PBE+D3 gives fergusonite LaNbO₄ (C2/c) a formation energy from the elements of -3.18 eV/atom.
r2SCAN+rVV10 predicts that BiMnO3 (C2/c) has a formation energy from the elements of -1.75 eV/atom.